crystal	space group	system	method	remark	result
Ti2HfCN2	Immm	(010) surface, 4.4 Å film	r²SCAN	-	N(E) within ~0.2 eV of EF 0.452 states/eV per atom
In2TeSe	R3m	sheet, 2 layers	PBE+D3(BJ)	doubtful	E_vac − E_CBM 4.27 eV